Calculated properties

At the optB88-vdW//rev-vdW-DF2 level, the dissociation of SiH2N(C(CH3)(NCH3))(CH3)* into SiHN(C(CH3)(NCH3))(CH3)* and H* on Ru(0001) (remark: not checked against measurements) shows a ΔE_rxn (species adsorbed separately) of -0.12 eV.
At the r²SCAN+rVV10 level, the etch step (*O)3Si(OH) + HF(g) → (*O)3SiF + H2O(g) (HF replacing OH, with a neighbouring group of the surface as the proton's relay) on OH-covered amorphous SiO2 (4.1 nm⁻²) (1.45 nm² cell, Si site starting with 1.60, 1.63, 1.64 and 1.64 Å bonds to O) (remark: one patch of a glass that a learned potential made; one site of one small amorphous model; the surface is metastable, as it has a lower form) shows an atomic charge of the reacting Si atom at the transition state from Bader analysis of 3.35 e and an atomic charge of the reacting F atom at the transition state from Bader analysis of -0.83 e.
At the DD-PBE0 level, a doubly H-occupied O vacancy in amorphous In2O3 (site mean) (remark: a learned potential made the glass; not checked against measurements) shows an insertion energy per H into the vacancy from H2 gas, empty charge state 0, filled charge state 0, E_F = CBM (negative means favourable) of 0.48 eV and an insertion energy per H into the vacancy from H2 gas, empty charge state +2, filled charge state 0, E_F = CBM (negative means favourable) of 0.73 eV.
According to PBE0-D3(BJ)/SMD//B3LYP-D4, the aqueous cleavage of the Si-N bond of Si(NH2)3-NHSi(NH2)3 (a cluster model of silicon nitride) by HF with H3O⁺ (3 further explicit waters, etchant at 1 mol/L, its parts already together, an alternative to the lowest path found, associative path) (remark: this method missed its lab check; ωB97M-V's Si-N barriers are far below those from measured etch rates) has a ΔG‡(25 °C, largest rise from reactants or any earlier minimum) of 58.9 kJ/mol.
At the LAK on r²SCAN geometries level, a Ga atom (neighbours O at 1.80, 1.84 and 1.93 Å; H at 1.65 Å; nearest metal Zn at 3.05 Å; 1.65 Å from the defect) at an O vacancy holding one H (charge +1; as H on metal; the missing O was bonded to 1 In, 1 Ga and 2 Zn; nearest metals Ga at 1.9 Å, Zn at 2.1 Å, Zn at 2.5 Å, In at 2.6 Å and Ga at 3.5 Å) in amorphous InGaZnO4 (cooled at 3 K/ps) (remark: such values missed their lab check; a learned potential made the glass) shows a nuclear quadrupole coupling constant C_Q of ⁷¹Ga of -16.0 MHz and a quadrupolar asymmetry parameter η_Q of 0.18.
According to ωB97X-D3(BJ), the transition state of the gas-phase reaction Ru(C2H5)Cp(CO)2 + cyclo[OSiH2OSiH2OSiH2OSiH2] → Ru(OSiH2OSiH2OSiH2OSiH2CH2CH3)Cp(CO)2 (singlet path; second reactant: a molecular model of a siloxane ring of four Si; surface modeled: silica) has an absolute frequency of the imaginary mode of 156 cm⁻¹ and a sum of Hirshfeld charges on the atoms of the first reactant of 0.57 e.
According to binary-encounter-Bethe (BEB) theory on Hartree-Fock orbitals with an ωB97M-V threshold, gaseous AlBr3(NHMe2) (name: tribromo(dimethylamine)aluminium) (remark: not checked against measurements) has a total electron-impact ionization cross section Q_ion(70 eV) of 21.7 Å², a total electron-impact ionization cross section Q_ion(100 eV) of 20.6 Å², a total electron-impact ionization cross section Q_ion(200 eV) of 15.7 Å², a total electron-impact ionization cross section Q_ion(500 eV) of 8.92 Å² and a total electron-impact ionization cross section Q_ion(1000 eV) of 5.34 Å².
According to r²SCAN-D4/SMD//B3LYP-D4, the aqueous cleavage of the Si-Ge bond of Si(OSiH3)(GeH3)2-GeH3 (a cluster model of SiGe under its native oxide) by F⁻ (3 extra explicit H2O, [etchant] = 1 M, associative pathway) (remark: this method missed its lab check) has a G_rel of the reactant complex (RC) at 25 °C, with the infinitely separated reactants set to zero of 35.0 kJ/mol, a ΔG_TS1 relative to the sum of the isolated reactants (Si–F bond making, T = 25 °C) of 64.9 kJ/mol, a free energy of intermediate 1 (adduct) at 25 °C with respect to the separated reactants of 36.0 kJ/mol, a ΔG(IM2) relative to isolated reactants (bond cleaved, new group on central atom, T = 25 °C) of 46.1 kJ/mol, a ΔG‡ of TS3 for Si–O formation with H transfer at 25 °C, measured from the separated reactants of 53.4 kJ/mol and a relative Gibbs energy of the post-reaction complex (25 °C, separated reactants as zero) of -39.2 kJ/mol.
According to unimolecular rate theory on ωB97M-V//PBE0-D3(BJ), gaseous TaCl4 (p = 10 Pa, p(N2) = 100 Pa) (remark: this method missed its lab check on main-group rates; spin-contaminated; a ground state's spin is unsure) has a decadic logarithm of the maximum total rate coefficient for single-step unimolecular decomposition in s⁻¹ at 100 °C of -42.0, a decadic logarithm of the maximum total rate coefficient for single-step unimolecular decomposition in s⁻¹ at 200 °C of -29.7, a decadic logarithm of the maximum total rate coefficient for single-step unimolecular decomposition in s⁻¹ at 300 °C of -21.8 and a decadic logarithm of the maximum total rate coefficient for single-step unimolecular decomposition in s⁻¹ at 400 °C of -16.3.
According to r2SCAN, substitutional P on the O site in cuprite Cu2O has a nearest-neighbour P–Cu distance, charge state 0 of 2.10 Å, a phosphorus displacement from the lattice site in the 0 charge state of 0.42 Å, a nearest-neighbour P–Cu distance, charge state -1 of 2.10 Å and a phosphorus displacement from the lattice site in the -1 charge state of 0.37 Å.
At the transition-state theory with Eckart tunneling on r²SCAN-D4//ωB97X-D3(BJ) level, the gas-phase addition reaction of RuO4 with H2 giving RuH(O)3(OH) (remark: not checked against measurements; may be far slower at low pressure) shows a log10 k at 100 °C (high-pressure limit, k in cm³ molecule⁻¹ s⁻¹) of -40.5, a log10 k at 200 °C (high-pressure limit, k in cm³ molecule⁻¹ s⁻¹) of -35.3, a log10 k at 300 °C (high-pressure limit, k in cm³ molecule⁻¹ s⁻¹) of -31.4 and a log10 k at 400 °C (high-pressure limit, k in cm³ molecule⁻¹ s⁻¹) of -28.5.
At the harmonic transition-state theory on r²SCAN+rVV10//rev-vdW-DF2 level, the reaction Si(CH3)(OC(CH3)(CHC(CH3)(O)))* → acac* + SiCH3* on Co(0001) (acac: acetylacetonate) (remark: the same calculation in rev-vdW-DF2 missed its lab check on barriers) shows a base-10 logarithm of the forward reaction rate constant in s⁻¹ at 200 °C of 5.3, a base-10 logarithm of the forward reaction rate constant in s⁻¹ at 300 °C of 6.6, a base-10 logarithm of the forward reaction rate constant in s⁻¹ at 400 °C of 7.5 and a base-10 logarithm of the per-site reverse rate constant in s⁻¹ at 300 °C and unit coverages of 8.4.